Simulation summary

Calculations on the Sc2Pd2Ag(100) surface (#127) (14.7 Å thin film) with SOGGA yield a work function of 3.46 eV.
With GGA-PBEsol, we obtain for a (0001) film of Cu3Sn (about 8 Å thick, with Al for the outermost Sn) a work function of 4.82 eV.
Calculations on the Nb8Co(100) surface (#139) (19.2 Å thin film) with r²SCAN (remark: doubtful: the cells may be in different spin or electronic states, so their differences needn't come from the stated change) yield a work function of 3.66 eV.
Calculations on the Zr6AlN(11-20) surface (#148) (12.6 Å thin film) with vdW-DF-C09 yield a work function of 2.89 eV.